{"formula": "ZrNiGe4", "sg": "No. 123", "case": "-2% biaxial strain in the (001) plane", "xc": "r2SCAN meta-GGA", "lattice constant a [Å]": 3.740, "lattice constant c [Å]": 7.412, "calculated density [g cm⁻³]": 7.052, "⟨d_NN⟩ [Å]": 2.510, "minimum distance from Ge to its nearest neighbors [Å]": 2.445, "longest Ge–X distance (X = first-shell neighbor) [Å]": 3.151}
{"formula": "CoAl2SO8", "sg": "No. 65", "case": "+0.8% biaxial strain in the (001) plane", "xc": "HSE06 hybrid DFT", "lattice constant a [Å]": 5.911, "cell length b [Å]": 6.280, "lattice constant c [Å]": 5.463, "calculated density [g cm⁻³]": 4.471, "⟨d_NN⟩ [Å]": 1.716, "minimum distance from Al to its nearest neighbors [Å]": 1.809}
{"formula": "Mn3Pt4Ni4", "sg": "No. 71", "case": "-1.5% biaxial strain in the (001) plane", "xc": "DFT (PBEsol)", "remark": "not the ground state", "lattice constant a [Å]": 2.654, "cell length b [Å]": 3.478, "lattice constant c [Å]": 29.74, "calculated density [g cm⁻³]": 14.28, "⟨d_NN⟩ [Å]": 2.538, "minimum distance from Mn to its nearest neighbors [Å]": 2.502}
{"formula": "Fe6CN2", "sg": "No. 162", "case": "at 15 GPa", "xc": "DFT (PBEsol)", "lattice constant a [Å]": 4.570, "lattice constant c [Å]": 4.255, "calculated density [g cm⁻³]": 8.094, "⟨d_NN⟩ [Å]": 1.859}
{"formula": "Ag2GeSSe2", "sg": "Cmc21", "case": "-2.4% biaxial strain in the (001) plane", "xc": "HSE06 hybrid DFT", "lattice constant a [Å]": 12.15, "cell length b [Å]": 7.071, "lattice constant c [Å]": 6.713, "calculated density [g cm⁻³]": 5.507, "⟨d_NN⟩ [Å]": 2.376, "minimum distance from Ag to its nearest neighbors [Å]": 2.550}
{"formula": "Mn6B2Si", "sg": "No. 71", "case": "-0.8% biaxial strain in the (100) plane", "xc": "r2SCAN meta-GGA", "lattice constant a [Å]": 6.688, "cell length b [Å]": 6.704, "lattice constant c [Å]": 7.440, "calculated density [g cm⁻³]": 7.553, "⟨d_NN⟩ [Å]": 2.058, "minimum distance from Mn to its nearest neighbors [Å]": 2.024}
{"formula": "HfNb2Si2C5", "sg": "No. 160", "case": "-1.5% biaxial strain in the (0001) plane", "xc": "r2SCAN meta-GGA", "lattice constant a [Å]": 3.239, "lattice constant c [Å]": 42.08, "calculated density [g cm⁻³]": 6.260, "⟨d_NN⟩ [Å]": 1.967, "minimum distance from C to its nearest neighbors [Å]": 1.848, "longest C–X distance (X = first-shell neighbor) [Å]": 2.222}
{"formula": "HfCr2N", "sg": "No. 65", "xc": "r2SCAN meta-GGA", "remark": "doubtful", "lattice constant a [Å]": 4.360}